DFT results

Lu/Ta co-doped tetragonal ZrO$_{2}$ (P42/nmc) with 12.5% Lu and 12.5% Ta on the cation sites, unstressed, disorder represented by a single Zr$_{24}$Lu$_{4}$Ta$_{4}$O$_{64}$ quasirandom cell
functional: r2SCAN+rVV10
remark: not checked against measurements
ε$_{∞}$ (mean): 5.03

CHCHCHCH* + O* → CHCHCHC* + OH* step on the (110) surface of Mo
functional: optB88-vdW//rev-vdW-DF2
remark: the same calculation in rev-vdW-DF2 missed its lab check
activation barrier from reactants adsorbed at infinite separation: 1.30 eV

c-In$_{2}$O$_{3}$, In vacancy defect (VIn), In site with O coordination number 6 and average bond distance 2.19 Å, supercell moment 2 μB for charge +1, 1 μB for charge 0
functional: HISS + one-dimensional multiphonon theory with HSE06 coupling
remark: the same atoms are lower as another defect; the host also self-traps holes; from an extrapolated curve; such values missed their lab check badly, and real capture can be far faster
direct multiphonon-emission cross section for valence-band hole capture at room temperature, q = 0: 3e-15 cm²

2H-WSe$_{2}$, Cl dopant on a Se site adjacent to a N dopant on a Se site (ClSe–NSe), 2H polytype, at the measured lattice, charge 0, atom: Cl with 3 W at 2.54 to 2.55 Å, 1 N at 2.76 Å and 6 Se at 3.27 to 3.28 Å, part of the defect
functional: HSE06 ΔSCF on r2SCAN geometries
remark: such values missed their lab check, which had only other elements
Cl 2p binding energy minus that of chlorine substituting for selenium in charge state +1: -1.11 eV

WN in Pm$\bar{3}$m, neutral N vacancy defect (VN), N chemical potential set to that of the pure element
functional: r2SCAN+rVV10 on rescaled r2SCAN geometries
remark: not checked against measurements
formation energy E$_{f}$: 3.27 eV

B at the coincidence interface of Ru(0001) with N-terminated WC-type TaN(0001), one solute atom per 1.01 nm², matched at 16:13 surface cells, rotated by 13.9°, TaN strained by 2.2% and 2.2%
functional: PBEsol
remark: the same calculation in r2SCAN missed its lab check; an idealized interface, with no sites tried inside the TaN; the fracture surfaces are metastable
change in ideal work of separation per segregant atom, Rice-Wang thermodynamic model, segregant on the Ru fracture surface (negative if embrittling): -0.46 eV

Ce-doped polar orthorhombic Hf$_{0.5}$Zr$_{0.5}$O$_{2}$ (Pca2₁) with Ce on 6.25% of cation sites, coherent with the (001) plane of the polar phase at -1% biaxial strain, in its own most stable orientation, one SQS supercell (Hf$_{15}$Zr$_{15}$Ce$_{2}$O$_{64}$)
functional: HSE06 on r2SCAN+rVV10 geometries
remark: not checked against measurements
calculated energy band gap (counting any defect levels): 4.07 eV

β-Si$_{3}$N$_{4}$(0001) with 6.0 OH/nm² and 6.0 NH/nm², reaction N-H* + Hf(NMe2)4 → N-Hf(NMe2)3* + HNMe2 (Hf(NMe2)4 = tetrakis(dimethylamido)hafnium), surface cell area 1.50 nm², p = 10 Pa
functional: transition-state theory on rev-vdW-DF2//r2SCAN+rVV10
remark: this method missed its lab check on sticking probabilities; an upper limit; from a constrained structure, not a true saddle; the slab has a lower form; with estimated vibrations
log10(k/s⁻¹) from the adsorbed state at 250 °C: 7.0

diamond cubic Si in Fd$\bar{3}$m, substitutional Pt (PtSi), charge +1, spin 1/2, about C3v symmetry, nucleus: Si with 4 Si at 2.35 to 2.37 Å, 7.79 Å from the atom with the most spin, mean of 3 alike
functional: r2SCAN on HSE06 geometries
∫(ρ↑ − ρ↓) dV over the atom's Voronoi cell: 0.016 electrons

clean (0001) surface of ruthenium, reaction HfCp2Me2 → C12H15Hf* + H* (by C-H scission; HfCp2Me2 = bis(cyclopentadienyl)dimethylhafnium) at a full inhibitor layer of pyridine (bound by pyridine → pyridine*; 2.5 per nm²), surface cell area 1.57 nm², p = 10 Pa
functional: transition-state theory on rev-vdW-DF2//r2SCAN+rVV10
remark: not checked against measurements; the inhibitors move aside, over an unknown barrier; with estimated vibrations
Arrhenius activation energy of the reaction from the adsorbed state at 250 °C: 1.46 eV
log10(k/s⁻¹) from the adsorbed state at 250 °C: -3.5
log10 k$_{r}$ (reverse reaction, k$_{r}$ in s⁻¹) at 250 °C: 1.2
log10 of the reaction probability per impingement at T = 250 °C: -16.0

TaAs in I41md, free-standing 1.12 nm thick (112) film, 10 atomic layers, unlike faces with the top one Ta-terminated
functional: PBEsol + non-self-consistent spin-orbit coupling on rescaled r2SCAN geometries
remark: functionals differ widely on its moments
Fermi-level DOS per atom: 0.706 states/(eV atom)

dissociation of adsorbed CH$_{2}$NH$_{2}$ into adsorbed CH$_{2}$NH and H on Ni(111)
functional: rev-vdW-DF2
remark: this method missed its lab check
E$_{TS}$ − E$_{IS}$, with the adsorbed reactant as initial state: 1.14 eV

gaseous Ru(dmae)2, name: bis(2-dimethylaminoethoxo)ruthenium
functional: ωB97M-V//ωB97X-D3(BJ)
remark: a ground state's spin is unsure
Ru 4d contribution to the hole orbital after ionisation without geometry relaxation: 89 %
Ru 5s contribution to the hole orbital after ionisation without geometry relaxation: 4 %
rms radius of the orbital vacated by ionization without geometry relaxation: 1.2 Å

free pair of neutral rubidium and iodine atoms, lowest-lying state found, measured from the free-atom dissociation limit
functional: scalar-relativistic PBE0
remark: not checked against measurements
interaction energy at a separation of 1.3 Å: 86.40 eV
interaction energy at a separation of 1.4 Å: 61.18 eV
interaction energy at a separation of 1.5 Å: 43.47 eV
interaction energy at a separation of 1.6 Å: 31.24 eV
interaction energy at a separation of 1.8 Å: 15.94 eV
interaction energy at a separation of 2 Å: 7.107 eV

gaseous CuCl(PF3), name: chloro(trifluorophosphine)copper
functional: ωB97M-V//ωB97X-D3(BJ)
cation energy change on optimisation from the neutral molecule's geometry: -0.19 eV
anion energy change on optimisation from the neutral molecule's geometry: -0.75 eV

hydroxylated monoclinic HfO$_{2}$($\bar{1}$11) slab carrying 2.3 bridging and 2.3 terminal OH groups per square nanometer, band of the O-H stretch of weakly hydrogen-bonded OH bonded to Hf (one mode per cell) at the reacting site after the step Mo(CO)6 → Mo(CO)5* + CO, computational cell 1.3 nm² in area
functional: rev-vdW-DF2
remark: such values missed their lab check in r2SCAN+rVV10; the product may have lower forms
harmonic vibrational frequency: 3669 1/cm

reactant complex of the gas-phase ligand exchange Cu(Me-amd) + SiH3N(CH3)2 → Cu(N(CH3)2) + SiH3N(C(CH3)(NCH3))(CH3), singlet; Me-amd: N,N'-dimethylacetamidinate
functional: ωB97X-D3(BJ)
d(Si–N) for the bond formed by the reaction: 3.20 Å
bond order (Mayer) of the Si–N bond formed on going from reactants to products: 0.05

Σ27 (115)[1-10] symmetric tilt grain boundary in rock-salt TiN
functional: r2SCAN
remark: not checked against measurements
ideal work of separation referenced to relaxed pristine surfaces: 1.94 J/m^2
work of separation of the perfect crystal along the grain boundary planes: 4.43 J/m^2

antipolar Pbca Hf$_{0.5}$Zr$_{0.5}$O$_{2}$ co-doped with 12.5% Y and 6.25% Ce on the cation sublattice and charge-compensated by 3.12% vacancies on the O sublattice, unstressed, disorder represented by a single Hf$_{13}$Zr$_{13}$Y$_{4}$Ce$_{2}$O$_{62}$ quasirandom cell
functional: r2SCAN+rVV10
mean Bader charge on Y atoms: 2.25 e
mean Bader charge on Hf atoms: 2.72 e
mean Bader charge on Zr atoms: 2.68 e
mean Bader charge on Ce atoms: 2.37 e
mean Bader charge on O atoms: -1.35 e

Al$_{0.67}$Sc$_{0.33}$N constrained to the flat-layered hexagonal structure and containing 12.5% Ca on a cation basis plus compensating V_N on 4.17% of the N sublattice, unstressed, disorder represented by a single Al$_{26}$Sc$_{16}$Ca$_{6}$N$_{46}$ quasirandom cell
functional: r2SCAN+rVV10
CN_eff(N): 4.1
mean bond distance of N to its bonded neighbours: 2.024 Å

decomposition of adsorbed CH$_{2}$N(CH$_{2}$)CH$_{2}$C(CH$_{2}$)O to adsorbed CH$_{2}$C(CH$_{2}$)O and adsorbed CH$_{2}$NCH$_{2}$ on the Cu(111) surface
functional: rev-vdW-DF2
remark: this method missed its lab check
E$_{TS}$ − E$_{IS}$, with the adsorbed reactant as initial state: 0.96 eV

InGaZnO4 in P2/m, Mn on Ga's site, Ga and Zn ordered in rows, charge 0, spin 2, about Cs symmetry, nucleus: O with 2 Zn at 1.96 Å, 1 Mn at 1.97 Å and 1 Ga at 2.08 Å, 1.97 Å from the atom with the most spin
functional: r2SCAN on HSE06 geometries
remark: in a test radical the isotropic part was over 25% off the all-electron value
isotropic part of the ¹⁷O hyperfine tensor: -10.9 MHz
axial component of the ¹⁷O hyperfine tensor, (A∥ − A$_{iso}$)/2: 1.12 MHz

formation of SiH$_{2}$Cl* and Cl* from SiH$_{2}$Cl$_{2}$* on the Co/Si-terminated CoSi(100) slab with Co preadsorbed at an areal density of 20.5 nm⁻², slab area 1.17 × 10⁻¹⁴ cm² per cell
functional: harmonic transition-state theory on RPBE//rev-vdW-DF2
remark: it may split as it lands; the saddle is mainly another motion than the bond's breaking; further bonds break past the saddle; the reactant is unbound in this method, so this means little
base-10 logarithm of the forward reaction rate constant in s⁻¹ at 200 °C: 11.9
base-10 logarithm of the forward reaction rate constant in s⁻¹ at 300 °C: 12.0
base-10 logarithm of the forward reaction rate constant in s⁻¹ at 400 °C: 12.0

a-SiO$_{2}$ with OH coverage of 4.1 nm⁻², N atom (in C8H26N4Zr; bonded to H, 2 C and Zr; donating an H bond to O; one of 2 alike) of reacted Zr(NMe2)4 (turned into C8H26N4Zr (with H2 from the slab, on O)), at a coverage of 0.69/nm²
functional: HSE06 ΔSCF on r2SCAN+rVV10 geometries
remark: its lab check passed, but had no case like this; one small patch, and a learned potential made the glass; the surface is metastable, as it has a lower form; other products may be lower
BE(N 1s) relative to E$_{vac}$ of the surface prior to adsorption (single-line experimental calibration): 405.47 eV